Task: estimate the HSE06-D3//r²SCAN+rVV10 result for CpH adsorbed on α-cristobalite SiO2(101) with 4.9 single silanols per nm² (0.61 intact molecules per nm²) (remark: the same calculation in r2SCAN+rVV10 missed its lab check).
Answer: ΔE_ads (negative means binding) -0.59 eV

Q: What does rev-vdW-DF2//r²SCAN+rVV10 give for atomic F adsorbed on bare Si(111), with adatoms and rest atoms (2×2) (coverage of 0.65 nm⁻²) (remark: the same calculation in r2SCAN+rVV10 missed its lab check; the gap nearly closes, so it's sensitive to the cell and method)?
A: The ΔE_ads (negative means binding) is -5.58 eV and the adsorption energy relative to ½ F₂ is -4.40 eV.

Q: What does ωB97M-V//r²SCAN+rVV10 give for atomic H adsorbed on chlorinated monoclinic HfO2(-111), with 2.3 terminal Cl and 6.9 bridging Cl per nm² (coverage of 0.76 nm⁻²) (remark: not checked against measurements)?
A: The ΔE_ads (negative means binding) is -0.58 eV and the adsorption energy relative to ½ H₂ is 1.78 eV.